When the point defect P_S (site 1 of 3) in a sheet of S3SnTeZr (substituted fraction x = 1/18) is calculated with DFT (r2SCAN) (remark: doubtful), the vacuum work function is 5.81 eV.
We ran revTPSS on the point defect Bi_Te in a sheet of Te2W (substituted fraction x = 1/24) and found that its vacuum work function is 4.84 eV.
When the (001) surface of Fe5Al6 (space group Immm) (5.9 Å film) is calculated with hybrid DFT (HSE06) (remark: doubtful), the vacuum work function is 4.48 eV.
When a (101)-oriented surface of Cu2NiTi (space group P4/nmm) (slab thickness = 8.8 Å) is calculated with DFT (LDA), the vacuum work function is 4.85 eV.
We ran HISS on a (001)-oriented surface of Ba2Bi2Sn (space group Immm) (slab thickness = 15.3 Å) and found that its vacuum work function is 1.32 eV.
When a (11-20)-oriented surface of Co2Cu5 (space group R-3m) (slab thickness = 6.2 Å) is calculated with DFT (r2SCAN), the vacuum work function is 4.41 eV.
When a (110)-oriented surface of Ag2RuSc3 (space group P4/mmm) (slab thickness = 4.6 Å) is calculated with AM05, the vacuum work function is 3.02 eV.
We ran DFT (LDA) on an atomically thin sheet of MoTe4V (space group Cm) (1-layer) (remark: doubtful) and found that its vacuum work function is 5.03 eV.
We ran hybrid DFT (HSE06) on the (100) surface of LuPd2Si (space group Pnma) (10.7 Å film) and found that its vacuum work function is 4.49 eV.
When a (110)-oriented surface of Au4Nb (space group I4/m) (slab thickness = 9.0 Å) is calculated with DFT (r2SCAN), the vacuum work function is 5.09 eV.
When a (10-10)-oriented surface of ordered Hf0.5Ti0.5N (space group P-3m1) (slab thickness = 6.2 Å) is calculated with DFT-PBEsol, the vacuum work function is 4.02 eV.
When a (100)-oriented surface of Nb2Si2V (space group P4/mbm) (slab thickness = 13.0 Å) is calculated with DFT (r2SCAN), the vacuum work function is 4.20 eV.